Simulation summary

## cubic tungsten trioxide
LAK results
computed smallest direct gap: 2.300 eV
experiment: WO3 (P21/c): smallest direct gap = 3.5 eV (direct optical gap, photoelectrochemical)

## MoSTe in P-3m1, +1.5% biaxial strain in the (0001) plane
MS2 results
remark: doubtful: the gap is so narrow that the bands may be crossed or inverted
computed smallest direct gap: 1.273 eV

## orthorhombic ordered Mo$_{0.5}$W$_{0.5}$O$_3$ in Amm2, No. 38, (001)-plane biaxial strain: +0.8%
HSE06@PBE results
computed smallest direct gap: 2.952 eV

## monoclinic Pd1 Pt1 Se4 in P2$_1$/c, No. 14
revPBE results
remark: doubtful: the gap is so narrow that the bands may be crossed or inverted
computed smallest direct gap: 0.482 eV